compound  space group  functional  volume [Å³/atom]
Zn3BiI3  Pm  r²SCAN+D3(BJ)-ATM  34.7